Calculated properties

EAM (force field) gives the (110) surface of ZrAu (P4/mmm) (10.7 Å film) a surface energy of 1.2 J/m².
r2SCAN+rVV10 gives the (11-20) surface of RbNiInCl6 (P312) (6.3 Å film) (remark: doubtful: it includes the strain energy of another functional's geometry) a surface energy of 0.3 J/m².